DFT results

AlN in the NaCl (B1) structure containing 25% beryllium and 25% titanium on the metal sites, cell and ions relaxed to zero stress, single Al<sub>24</sub>Be<sub>12</sub>Ti<sub>12</sub>N<sub>48</sub> SQS cell
functional: r2SCAN
remark: not checked against measurements
unit-cell parameter a: 4.089 Å

sphalerite-structure AlN:(Li,P) with 12.5 at.% Li and 12.5 at.% P relative to all cations, cell and ions relaxed to zero stress, single Al<sub>36</sub>Li<sub>6</sub>P<sub>6</sub>N<sub>48</sub> SQS cell
functional: LDA
remark: not checked against measurements
unit-cell parameter a: 4.313 Å

layered hexagonal GaN alloyed with Ca and Nb (8.33% and 4.17% of the cation sublattice, respectively), flat layers imposed, cell and ions relaxed to zero stress, single Ga<sub>42</sub>Ca<sub>4</sub>Nb<sub>2</sub>N<sub>48</sub> SQS cell
functional: r2SCAN
remark: not checked against measurements
unit-cell parameter a: 3.375 Å
lattice parameter c: 4.721 Å